DFT results

We ran HSE06 ΔSCF on an O atom (bonded to 2 Si at 1.64 to 1.67 Å with an angle of 141°; 3.4 Å from the defect's centre; 1.0 Å into the amorphous SiO2 from the Si/SiO2 interface at the channel's upper face) at a Si dangling bond (backed by three Si) (charge 0; spin moment 1 μB; 0.6 Å into the Si from the Si/SiO2 interface at the channel's upper face) in a stack of Hf0.5Zr0.5O2/SiO2 on a (001)-oriented silicon substrate (remark: atoms' shifts narrowly missed their lab check; one small model of the interface; the mean of any spin-split line) and found that its core-level O 1s binding-energy shift (relative to the mean line inside the amorphous SiO2 on the channel's upper face without the defect) is -0.68 eV.

We ran r²SCAN ΔSCF on a nearest-neighbor F_O–Sb_Ge pair in rutile germanium(IV) oxide (charge 0, atom: O with 2 Ge at 1.82 to 1.86 Å and 1 Sb at 2.05 Å, 2.1 Å from the defect) (remark: such values missed their lab check) and found that its core-level O 1s binding-energy shift (relative to the perfect crystal) is -0.67 eV, its initial-state part of the O 1s shift (relative to the perfect crystal) is -0.48 eV and its final-state (screening) part of the O 1s shift (relative to the perfect crystal) is -0.19 eV.

When an O atom (neighbours Ga at 1.89 Å (which has 4 O), Ga at 1.90 Å (4 O), Ga at 2.02 Å (4 O); 1.98 Å from the defect) at an O vacancy (charge 0; the missing O was bonded to 3 Ga; nearest metals Ga at 1.5 Å, Ga at 1.7 Å, Ga at 1.9 Å, Ga at 3.6 Å and Ga at 3.6 Å) in indium gallium oxide (amorphous, 1 In per 5 Ga) is calculated with r²SCAN ΔSCF (remark: not checked against measurements; a learned potential made the glass), the core-level O 1s binding-energy shift (relative to its element's mean in the defect-free film) is -0.16 eV.

We ran r²SCAN ΔSCF on HSE06+D3(BJ) geometries on an O atom (bonded to 2 Al at 1.70 to 1.71 Å with an angle of 111°; 0.0 Å from the defect's centre; 1.6 Å into the amorphous Al2O3 from the interface) at an O dangling bond (backed by two Al) (charge -1; 1.6 Å into the amorphous Al2O3 from the interface) in a stack of a-Al2O3 on monolayer MoS2 (remark: atoms' shifts narrowly missed their lab check; one small model of the interface) and found that its core-level O 1s binding-energy shift (relative to the mean line inside the amorphous Al2O3 without the defect) is -2.41 eV.

When the O atom (of those within 4 Å) whose 1s level changes most at an O vacancy holding two H (charge 0) in amorphous multicomponent oxide with In, Ga and Zn cations in a mole ratio of 2:3:1 is calculated with LAK ΔSCF on r²SCAN geometries (remark: not checked against measurements; a learned potential made the glass; some sites include a lasting rearrangement of the glass), the core-level O 1s binding-energy shift (relative to its element's mean in the defect-free film, mean over 8 sites) is -0.13 eV, the core-level O 1s binding-energy shift (relative to its element's mean in the defect-free film, lowest of 8 sites) is -1.13 eV, the core-level O 1s binding-energy shift (relative to its element's mean in the defect-free film, highest of 8 sites) is 0.33 eV and the scatter (1σ) of the core-level O 1s binding-energy shift (over 8 sites) is 0.45 eV.

When an O atom (in C2H7O3Sn; bonded to H and Sn) of the adsorbed product of the step O-Sn(OMe)3* + H2O → O-Sn(OH)(OMe)2* + MeOH (earlier: Sn(OMe)4 monomer binds at O-H and loses OMe as MeOH) on hydroxyl-covered wurtzite-type ZnO(0001) bearing 5.6 bridge-bonded OH groups per square nanometer (surface concentration Γ = 0.92 nm⁻²) is calculated with PBEsol ΔSCF on r²SCAN+rVV10 geometries (remark: not checked against measurements; the slab has an unscreened polarization field; the product may have lower forms), the core-level O 1s binding-energy shift (relative to O bonded to 2 H in gaseous H2O) is -5.00 eV.

When an added O atom (bonded to 2 Si at 1.60 to 1.62 Å with an angle of 125°; 0.7 Å into the amorphous SiO2 from the interface) at a Si dangling bond (backed by two N and one O) with added O (charge -1; 0.1 Å into the amorphous Si3N4 from the interface) in a stack of SiO2 on Si3N4 is calculated with PBEsol ΔSCF on HSE06 geometries (remark: atoms' shifts narrowly missed their lab check; one small model of the interface; a lower structure may be missing), the core-level O 1s binding-energy shift (relative to the mean line inside the amorphous SiO2 without the defect) is -0.82 eV, the initial-state part of the O 1s shift (relative to the mean line inside the amorphous SiO2 without the defect) is -0.54 eV and the final-state (screening) part of the O 1s shift (relative to the mean line inside the amorphous SiO2 without the defect) is -0.28 eV.

When an O atom (neighbours Zn at 1.99 Å (which has 4 O), Zn at 2.00 Å (4 O), In at 2.09 Å (4 O), In at 2.23 Å (5 O); 2.73 Å from the defect) at interstitial H (charge -1; as H on metal; nearest metals In at 1.8 Å, Zn at 2.7 Å, In at 2.8 Å, Zn at 2.9 Å and Zn at 2.9 Å) in indium zinc oxide (amorphous, 1 In per 5 Zn) is calculated with HSE06 ΔSCF on r²SCAN geometries (remark: not checked against measurements; a learned potential made the glass; usually not the lowest form at this charge; includes a lasting rearrangement of the glass; without the cell's charged background, about 0.2 eV higher per unit of positive charge), the core-level O 1s binding-energy shift (relative to its element's mean in the defect-free film) is 0.40 eV.

When an O atom (in a molecule with no bond to the surface; bonded to H and S; donating an H bond to O) of intact adsorbed MeSO3H on TMS-functionalized α-cristobalite SiO2(101) with 2.4 O-TMS and 2.4 OH per nm² (surface concentration Γ = 0.61 nm⁻²) is calculated with HSE06 ΔSCF on r²SCAN+rVV10 geometries (remark: not checked against measurements; one of several forms of this termination), the core-level O 1s binding-energy shift (relative to O bonded to H and S in gaseous MeSO3H) is -1.81 eV.

When an O atom (neighbours In at 2.11 Å (which has 6 O), In at 2.11 Å (4 O), In at 2.12 Å (5 O), In at 2.44 Å (6 O); 2.63 Å from the defect) at interstitial H (charge -1; as H on metal; nearest metals In at 1.8 Å, In at 1.9 Å, In at 3.0 Å, In at 3.4 Å and Zn at 3.7 Å) in indium zinc oxide (amorphous, 2 In per 1 Zn) is calculated with r²SCAN ΔSCF (remark: not checked against measurements; a learned potential made the glass; usually not the lowest form at this charge; includes a lasting rearrangement of the glass; without the cell's charged background, about 0.2 eV higher per unit of positive charge), the core-level O 1s binding-energy shift (relative to its element's mean in the defect-free film) is 0.11 eV.

We ran PBEsol ΔSCF on r²SCAN+rVV10 geometries on a surface O atom (bonded to H and La, and to Al of the adsorbate; 1.1 Å above the adsorbate-free surface's top heavy atom) beside the adsorbed product of the step O-H* + O-AlMe(OiPr)* → (O)2Al(OiPr)* + CH4 (earlier: AlMe2(OiPr) monomer binds at O-H and loses Me as CH4) on hydroxylated hexagonal La2O3(0001) (10.0 OH/nm²) (surface concentration Γ = 0.83 nm⁻²) (remark: its lab check passed, but had no case like this; one of several forms of this termination; the surface is metastable, as it has a lower form; the substrate's O line converged slowly; the product may have lower forms; a little less sure, as it converged slowly) and found that its core-level O 1s binding-energy shift (relative to the substrate's own line) is 3.27 eV.

We ran HSE06 ΔSCF on an O atom (bonded to 1 Al at 1.74 Å and 2 Hf at 2.09 to 2.32 Å; 2.6 Å from the defect's centre; 1.0 Å into the amorphous HfO2 from the interface) at an O vacancy with added H (charge -1; 0.3 Å into the amorphous HfO2 from the interface) in a stack of amorphous HfO2 on amorphous Al2O3 (remark: atoms' shifts narrowly missed their lab check; one small model of the interface; includes a wider rearrangement of the stack) and found that its core-level O 1s binding-energy shift (relative to the mean line inside the amorphous HfO2 without the defect) is 0.15 eV.

We ran r²SCAN ΔSCF on the Sr_La defect in rhombohedral perovskite lanthanum aluminium oxide (charge -1, atom: O with 2 Al at 1.89 Å, 1 Sr at 2.58 Å and 3 La at 2.66 to 2.78 Å, 2.6 Å from the defect) (remark: such values missed their lab check) and found that its core-level O 1s binding-energy shift (relative to the perfect crystal) is -0.22 eV, its initial-state part of the O 1s shift (relative to the perfect crystal) is -0.30 eV and its final-state (screening) part of the O 1s shift (relative to the perfect crystal) is 0.08 eV.

When an O atom (bonded to 1 H at 0.98 Å, 2 Zn at 2.04 to 2.06 Å and 1 In at 2.22 Å; bonded to the added H; 5.1 Å into the amorphous InGaZnO4 from the other interface) at an O vacancy with added 2 H (charge +4; 6.0 Å into the amorphous InGaZnO4 from the interface) in a stack of amorphous InGaZnO4 with an amorphous SiO2 overlayer is calculated with HSE06 ΔSCF (remark: atoms' shifts narrowly missed their lab check; one small model of the interface; includes a wider rearrangement of the stack; an unsure alignment; the passivant doesn't stay bonded at the defect), the core-level O 1s binding-energy shift (relative to the same atom without the defect) is 2.47 eV.

When an O atom (bonded to 1 W at 1.96 Å and 2 Hf at 2.04 to 2.36 Å; 2.4 Å from the defect's centre; 2.2 Å into the monoclinic HfO2(010) from the electrode's outer plane) at interstitial O (1.3 Å outside the electrode's outer plane) in a stack of W(110)/monoclinic HfO2(010)/W(110) with an excess of 5.6 O atoms nm⁻² is calculated with r²SCAN ΔSCF (remark: atoms' shifts narrowly missed their lab check; one small model of the interface), the core-level O 1s binding-energy shift (relative to the same atom without the defect) is -0.22 eV.

We ran HSE06 ΔSCF on r²SCAN+rVV10 geometries on an O atom (in HO2; bonded to O, and to Hf of the surface) of reacted H2O2 (split into HO2 (on Hf) and H (on O)) on clean monoclinic HfO2(001) surface (surface concentration Γ = 0.95 nm⁻²) (remark: not checked against measurements; the surface is metastable, as it has a lower form; other products may be lower; less sure, as electrons probably drifted into a level that the hole pulls down) and found that its core-level O 1s binding-energy shift (relative to O bonded to H and O in gaseous H2O2) is -2.80 eV.